| crystal | case | theory | remark | result |
|---|---|---|---|---|
| single Ru adatom on the Mo(110) surface whose outermost layer is one-quarter Zn | - | r2SCAN+rVV10 | the added element's arrangement is assumed | energy change on exchange with a surface atom -0.779 eV |
| amorphous multicomponent oxide with In, Ga and Zn cations in a mole ratio of 1:2:1 | O atom (bonded to 1 In, 1 Ga and 2 Zn at 1.91 to 2.27 Å), defect-free, melt-quenched sample 3 | r2SCAN meta-GGA | such values missed their lab check; a learned potential made the glass | oxygen-17 quadrupolar coupling C_Q 3.57 MHz; quadrupole asymmetry parameter η 0.24 |